Computed values

Task: estimate the DFT (r2SCAN) result for Ge₂Sc in I4₁/amd.
Answer: reflectance (450 nm) 53 %, reflectance (550 nm) 54 %, reflectance (633 nm) 60 % and reflectance (650 nm) 61 %

Task: estimate the DFT (r2SCAN) result for S₆Sc₅Y in C2/m.
Answer: reflectance (450 nm) 24 %, reflectance (550 nm) 67 %, reflectance (633 nm) 79 % and reflectance (650 nm) 81 %

Task: estimate the DFT (r2SCAN) result for Rh₂Sb₂Y in P4/nmm.
Answer: reflectance (450 nm) 41 %, reflectance (550 nm) 43 %, reflectance (633 nm) 49 % and reflectance (650 nm) 51 %

Task: estimate the DFT (r2SCAN) result for Ni₄Sn₂Sr in I4/mcm.
Answer: reflectance (450 nm) 37 %, reflectance (550 nm) 39 %, reflectance (633 nm) 43 % and reflectance (650 nm) 44 %

Q: What does DFT (r2SCAN) give for RhTa in P4/mmm?
A: The reflectance (450 nm) is 57 %, the reflectance (550 nm) is 58 %, the reflectance (633 nm) is 53 % and the reflectance (650 nm) is 51 %.

Q: What does DFT (r2SCAN) give for HfTiSbP in P-3m1?
A: The reflectance (450 nm) is 46 %, the reflectance (550 nm) is 45 %, the reflectance (633 nm) is 47 % and the reflectance (650 nm) is 47 %.

Task: estimate the r2SCAN+rVV10 result for Ca₂RhY in Amm2.
Answer: reflectance (450 nm) 46 %, reflectance (550 nm) 52 %, reflectance (633 nm) 54 % and reflectance (650 nm) 56 %

Q: What does r2SCAN+rVV10 give for MgS₁₆Ti₈ in P3̄m1?
A: The reflectance (450 nm) is 26 %, the reflectance (550 nm) is 41 %, the reflectance (633 nm) is 38 % and the reflectance (650 nm) is 39 %.